Simulation summary

monoclinic (P21/c) ZrO$_2$ where Gd and Ce occupy 12.5% and 6.25% of the cation sites and compensating vacancies occupy 3.12% of the O sites, stress-free, one quasi-random Zr26Gd4Ce2O62 cell by r²SCAN+rVV10 => effective CN of O 3.3, mean bond length around O 2.159 Å
wurtzite-type Ga$_{0.75}$Sc$_{0.25}$N containing O at 12.5% of anion sites and charge-balancing cation vacancies at 4.17% of cation sites, stress-free, one quasi-random Ga34Sc12N42O6 cell by r²SCAN+rVV10 => effective CN of O 2.9, mean bond length around O 1.944 Å
Li and In co-doped wurtzite ZnO (25% and 25% of cation sites, respectively), stress-free, one quasi-random Zn24Li12In12O48 cell by r²SCAN+rVV10 => effective CN of O 3.9, mean bond length around O 1.995 Å
polar o-Hf$_{0.5}$Zr$_{0.5}$O$_2$ with 6.25% of the cations replaced by Lu and 1.56% of the O sites left vacant as compensation, (001) film at 0% biaxial strain, one quasi-random Hf15Zr15Lu2O63 cell by r²SCAN+rVV10 => effective CN of O 3.4, mean bond length around O 2.139 Å
Mg-substituted m-phase Hf$_{0.5}$Zr$_{0.5}$O$_2$ (P21/c) with a Mg cation fraction of 3.12% and a compensating O-vacancy fraction of 1.56%, clamped to the polar phase's (111) plane at +3% biaxial strain, in its own lowest orientation, one quasi-random Zr16Hf15MgO63 cell by r²SCAN+rVV10 => effective CN of O 3.4, mean bond length around O 2.133 Å
non-polar orthorhombic (Pbcn) Hf0.5Zr0.5O2 with Be on 3.12% of the cation sites and compensating vacancies on 1.56% of the O sites, stress-free, one quasi-random Zr16Hf15BeO63 cell by r²SCAN+rVV10 => effective CN of O 2.8, mean bond length around O 2.061 Å
antipolar Pbca ZrO$_2$ co-doped with 3.12% Ga and 3.12% Sc on the cation sublattice and charge-compensated by 1.56% vacancies on the O sublattice, stress-free, one quasi-random Zr30GaScO63 cell by r²SCAN+rVV10 => effective CN of O 3.4, mean bond length around O 2.138 Å
tin-doped Hf$_{0.5}$Zr$_{0.5}$O$_2$, orthorhombic, space group Pbcn (No. 60), 37.5% cation-site doping, stress-free, one quasi-random Sn12Hf10Zr10O64 cell by r²SCAN+rVV10 => effective CN of O 2.9, mean bond length around O 2.079 Å
HfO$_2$ in the orthorhombic Pbcn structure with 12.5% Y and 12.5% Ta substitution on the cation sublattice, stress-free, one quasi-random Hf24Y4Ta4O64 cell by r²SCAN+rVV10 => effective CN of O 2.8, mean bond length around O 2.075 Å
tetragonal (P42/nmc) Hf0.5Zr0.5O2 with Ga on 12.5% of the cation sites and compensating vacancies on 3.12% of the O sites, clamped to the polar phase's (111) plane at 0% biaxial strain, in its own lowest orientation, one quasi-random Hf14Zr14Ga4O62 cell by r²SCAN+rVV10 (remark: the tetragonal cell is distorted, and is tetragonal only on average) => effective CN of O 3.2, mean bond length around O 2.106 Å
In,Nb-codoped polar orthorhombic ZrO$_2$ (Pca2₁) with 6.25% In and 6.25% Nb on the cation sites, stress-free, one quasi-random Zr28In2Nb2O64 cell by r²SCAN+rVV10 => effective CN of O 3.4, mean bond length around O 2.137 Å
Ti-alloyed polar Pca2₁ Hf$_{0.5}$Zr$_{0.5}$O$_2$ with Ti on 6.25% of cation sites, (111) film at -3% biaxial strain, one quasi-random Hf15Zr15Ti2O64 cell by r²SCAN+rVV10 => effective CN of O 3.4, mean bond length around O 2.105 Å
polar orthorhombic (Pca21) Hf0.5Zr0.5O2 with Ca on 3.12% of the cation sites and compensating vacancies on 1.56% of the O sites, clamped to the polar phase's (111) plane at 0% biaxial strain, in its own lowest orientation, one quasi-random Zr16Hf15CaO63 cell by r²SCAN+rVV10 => effective CN of O 3.4, mean bond length around O 2.137 Å
polar o-Hf$_{0.5}$Zr$_{0.5}$O$_2$ with 6.25% of the cations replaced by Mg and 3.12% of the O sites left vacant as compensation, (001) film at -2% biaxial strain, one quasi-random Hf15Zr15Mg2O62 cell by r²SCAN+rVV10 => effective CN of O 3.4, mean bond length around O 2.114 Å
layered h-AlN (constrained flat) doped with 2.08 cat.% Mg and with O on 2.08% of the anion sites, stress-free, one quasi-random Al47MgN47O cell by r²SCAN+rVV10 => effective CN of O 4.2, mean bond length around O 1.961 Å
tetragonal (P42/nmc) Hf0.5Zr0.5O2 with Al on 18.8% of the cation sites and compensating vacancies on 4.69% of the O sites, stress-free, one quasi-random Hf13Zr13Al6O61 cell by r²SCAN+rVV10 (remark: the tetragonal cell is distorted, and is tetragonal only on average) => effective CN of O 3.0, mean bond length around O 2.057 Å
wurtzite Al0.75Sc0.25N with C on 2.08% of the anion sites and O on 2.08% of the anion sites, stress-free, one quasi-random Al36Sc12CN46O cell by r²SCAN+rVV10 => effective CN of O 3.7, mean bond length around O 1.955 Å, effective CN of C 4.0, mean bond length around C 2.013 Å
Ce:Hf$_{0.25}$Zr$_{0.75}$O$_2$ in the antipolar Pbca phase, 3.12 cation% Ce, stress-free, one quasi-random Zr24Hf7CeO64 cell by r²SCAN+rVV10 => effective CN of O 3.4, mean bond length around O 2.148 Å
antipolar orthorhombic (Pbca) Hf0.5Zr0.5O2 with Si on 9.38% of the cation sites, stress-free, one quasi-random Zr15Hf14Si3O64 cell by r²SCAN+rVV10 => effective CN of O 3.0, mean bond length around O 2.060 Å
Pbca Hf$_{0.5}$Zr$_{0.5}$O$_2$ doped with W on 12.5% of cation sites, charge-compensated by vacancies on 6.25% of cation sites, stress-free, one quasi-random Zr14Hf12W4O64 cell by r²SCAN+rVV10 => effective CN of O 3.1, mean bond length around O 2.092 Å
monoclinic (P21/c) HfO$_2$ where La and Y occupy 6.25% and 6.25% of the cation sites and compensating vacancies occupy 3.12% of the O sites, stress-free, one quasi-random Hf28La2Y2O62 cell by r²SCAN+rVV10 => effective CN of O 3.3, mean bond length around O 2.134 Å
Co-substituted m-phase Hf$_{0.5}$Zr$_{0.5}$O$_2$ (P21/c) with a Co cation fraction of 3.12% and a compensating O-vacancy fraction of 1.56%, stress-free, one quasi-random Zr16Hf15CoO63 cell by r²SCAN+rVV10 => effective CN of O 3.4, mean bond length around O 2.131 Å
Si-alloyed polar Pca2₁ Hf$_{0.5}$Zr$_{0.5}$O$_2$ with Si on 6.25% of cation sites, clamped to the polar phase's (111) plane at -1% biaxial strain, in its own lowest orientation, one quasi-random Hf15Zr15Si2O64 cell by r²SCAN+rVV10 => effective CN of O 3.1, mean bond length around O 2.081 Å
tetragonal (P42/nmc) ZrO2 with Sr on 3.12% of the cation sites and W on 3.12% of the cation sites, stress-free, one quasi-random Zr30SrWO64 cell by r²SCAN+rVV10 => effective CN of O 3.2, mean bond length around O 2.134 Å